Computed values

orthorhombic TaNiP2 (space group Pnma, no. 62) by DFT-r2SCAN -> net magnetic moment 0.00 μB per atom